Calculated properties

Q: What does LDA give for TiMoN2 (P-3m1, #164) (on the lattice of HfMoN2)?
A: The average nearest-neighbor distance ⟨dNN⟩ is 2.196 Å and the mean Ti-site bond distance (CN = 6) is 2.188 Å.

Task: estimate the LDA result for SnGe (F-43m) (remark: doubtful).
Answer: DOS within ~0.2 eV of EF 0.056 states/eV per atom

Task: estimate the PBEsol result for PbSiCSn (Pmm2, #25) (on the lattice of GeSiCSn).
Answer: DOS within ~0.2 eV of EF 0.256 states/eV per atom and mean Fermi velocity ⟨vF⟩ 8.586 10⁵ m/s

Task: estimate the PBEsol result for SiSn (F-43m, #216).
Answer: E − E(P-3m1) -86.48 meV/atom